When the reaction Al(C2H5)2* + NiCl2* → Al(C2H5)2Cl* + NiCl* on the Al/Ni-terminated NiAl(110) surface is calculated with r2SCAN+rVV10//rev-vdW-DF2 (remark: the same calculation in rev-vdW-DF2 missed its lab check; the saddle is only one stage's, and another may be higher; DFT didn't follow the whole path), the activation energy relative to the separately adsorbed reactants is 0.41 eV.

We ran rev-vdW-DF2 on the surface reaction Al(C2H5)3F* + TiF3* → Al(C2H5)2F* + Ti(C2H5)F3* on the Al-terminated γ-TiAl(110) surface (remark: this method missed its lab check; a lower minimum lies just before the saddle) and found that its activation energy relative to the separately adsorbed reactants is 0.67 eV.